Calculated properties

According to DFT-r2SCAN, SrBi2TiO6 [R3] has a shortest Ti–O bond length of 1.89 Å, a shortest Bi–O bond length of 2.20 Å and a shortest Sr–O bond length of 2.39 Å. According to DFT-r2SCAN, monoclinic Zr2IrAl [P21/m] has a stiffness coefficient c11 of 235 GPa, a stiffness coefficient c12 of 88.6 GPa, a stiffness coefficient c13 of 102 GPa, a stiffness coefficient c22 of 217 GPa, a stiffness coefficient c23 of 136 GPa and a stiffness coefficient c33 of 127 GPa. According to DFT-r2SCAN, cubic Cs4NaU3O12 [Im-3m] has a real permittivity ε′ at 633 nm of 4.4 and a dielectric loss factor ε″ at 633 nm wavelength of 0.07. At the r2SCAN+U level, orthorhombic CuNiPt2O6 [Cmmm] shows a net magnetization of 0.0 Bohr magnetons per atom. At the DFT-r2SCAN level, cubic Y5Ru3Ga2 [I213] shows an average net Bader charge per Y atom of 1.45 e, an average net Bader charge per Ru atom of -2.08 e and an average net Bader charge per Ga atom of -0.52 e. At the DFT-r2SCAN level, SrTa2V2O11 [Cm] shows a n(Ta 5d) per atom summed over filled states of 2.3, a band center ε_5d − E_VBM of occupied Ta states of -3.73 eV, a n(V 3d) per atom summed over filled states of 2.9, a band center ε_3d − E_VBM of occupied V states of -3.07 eV, a n(O 2p) per atom summed over filled states of 4.9 and a band center ε_2p − E_VBM of occupied O states of -2.17 eV. At the DFT-r2SCAN level, BaCa5 [Cm] shows a Ba 5d projected DOS at the Fermi level (states/eV per Ba atom) of 0.69 and a Ca 3d projected DOS at the Fermi level (states/eV per Ca atom) of 0.30. At the DFT-r2SCAN level, hexagonal SrNi3In2 [P6/mmm] shows an interband ε_2 at 3 eV of 12 and an interband ε_2 at 5 eV of 6.1. At the DFT-r2SCAN level, cubic Pu2C3 [I-43d] shows a formation energy from the elements of -0.3 eV atom⁻¹. In the lab, it shows a formation enthalpy of -149.4 kJ/mol (298 K). According to DFT-r2SCAN, monoclinic Sc2V4Ga3N3 [C2/c] has a computed bandgap of 0.0 eV. At the DFT-r2SCAN level, rhombohedral Li4Sc3USe8 [R-3m] shows a formation energy from the elements of -1.7 eV atom⁻¹. At the DFT-r2SCAN level, trigonal La2Cu4ZnSn [P-3m1] shows an unscreened free-electron (Drude) plasma energy of 3.93 eV, a minimum unscreened plasma energy over polarizations of 2.67 eV, an energy of the lowest plasmon mode of 12.42 eV, a plasmonic quality factor −ε_1/ε_2 at 633 nm of 0.28, an opaque-surface solar absorptance α_sol of 41 % and a visible light transmission (VLT) through a 10 nm film of 34 %. At the r2SCAN+U level, orthorhombic AgPuO3 [Pnma] shows a shortest Pu–O bond length of 2.08 Å and a shortest Ag–O bond length of 2.26 Å. According to r2SCAN+U, monoclinic K2Na2NpO4 [C2/m] has a n(K 3p) per atom summed over filled states of 5.9, a band center ε_3p − E_VBM of occupied K states of -14.15 eV, a n(Np 6d) per atom summed over filled states of 1.5, a band center ε_6d − E_VBM of occupied Np states of -3.44 eV, a n(Np 5f) per atom summed over filled states of 3.8 and a band center ε_5f − E_VBM of occupied Np states of -0.96 eV. According to DFT-r2SCAN, tetragonal HfMnNi6 [P4/mmm] has a n(Hf 5d) per atom summed over filled states of 3.3, a centroid of the occupied Hf 5d PDOS (E_F = 0) of -3.24 eV, a n(Mn 3d) per atom summed over filled states of 5.7, a centroid of the occupied Mn 3d PDOS (E_F = 0) of -2.66 eV, a n(Ni 3d) per atom summed over filled states of 8.8 and a centroid of the occupied Ni 3d PDOS (E_F = 0) of -2.10 eV. At the r2SCAN+rVV10 level, orthorhombic CaSn2Te4 [Cmcm] shows an average volume per atom of 32 Å³ per atom. According to DFT-r2SCAN, orthorhombic KPd2F5 [Pnma] has a formation energy from the elements of -1.9 eV atom⁻¹. At the DFT-r2SCAN level, orthorhombic SrAgAl [Pnma] shows an electronic density of states at the Fermi level N(E_F) of 0.35 per eV per atom. According to DFT-r2SCAN, Ba2Au3GaAl4 [P-4m2] has an average net Bader charge per Ba atom of 1.24 e, an average net Bader charge per Au atom of -2.24 e, an average net Bader charge per Ga atom of -0.84 e and an average net Bader charge per Al atom of 1.27 e. According to DFT-r2SCAN, alpha-BaZn2P2 has an average net Bader charge per Ba atom of 1.36 e, an average net Bader charge per Zn atom of 0.55 e and an average net Bader charge per P atom of -1.23 e. At the DFT-r2SCAN level, hexagonal ZrZn3 [P63/mmc] shows an interband ε_2 at 0.5 eV of 36, an interband ε_2 at 0.75 eV of 28, an interband ε_2 at 1 eV of 37, an interband ε_2 at 1.25 eV of 31, an interband ε_2 at 1.5 eV of 22 and an interband ε_2 at 2 eV of 17. According to DFT-r2SCAN, K2NiF4-type Rb2ZnF4 [I4/mmm] has a stiffness coefficient c11 of 81.3 GPa, a stiffness coefficient c12 of 28.9 GPa, a stiffness coefficient c13 of 29.2 GPa, a stiffness coefficient c33 of 80.0 GPa, a stiffness coefficient c44 of 12.2 GPa and a stiffness coefficient c66 of 29.7 GPa. According to DFT-r2SCAN, orthorhombic Ti2VSn [Ama2] has a Ti 3d projected DOS at the Fermi level (states/eV per Ti atom) of 0.95, a V 3d projected DOS at the Fermi level (states/eV per V atom) of 0.70, a Sn 5s projected DOS at the Fermi level (states/eV per Sn atom) of 0.010 and a Sn 5p projected DOS at the Fermi level (states/eV per Sn atom) of 0.12. At the r2SCAN+rVV10 level, monoclinic C4H6Cl4Cu4N4 [P21/c] shows an average Bader volume of Cu of 13.4 Å³, an average Bader volume of C of 8.2 Å³, an average Bader volume of N of 11.8 Å³, an average Bader volume of H of 6.2 Å³ and an average Bader volume of Cl of 26.3 Å³.